First-principles data

GeSiO4 in I-4
functional: r2SCAN meta-GGA
square of the largest thickness-shear coupling factor k: 4.0 %
maximum e_31,f of a clamped film: 0.33 C/m2
maximum thin-film energy harvesting figure of merit: 2.7 GPa

Na2GeO3 in Cmc21
functional: r2SCAN meta-GGA
square of the largest thickness-shear coupling factor k: 12.6 %
maximum e_31,f of a clamped film: 0.64 C/m2
maximum thin-film energy harvesting figure of merit: 5.4 GPa

hexagonal GaLuO3 in P6_3cm
functional: r2SCAN meta-GGA
square of the largest thickness-shear coupling factor k: 0.1 %
maximum e_31,f of a clamped film: 0.12 C/m2
maximum thin-film energy harvesting figure of merit: 0.1 GPa

MnP2S6 in C2
functional: r²SCAN+rVV10 and HSE06
square of the largest thickness-shear coupling factor k: 0.4 %
maximum e_31,f of a clamped film: 0.17 C/m2
maximum thin-film energy harvesting figure of merit: 0.24 GPa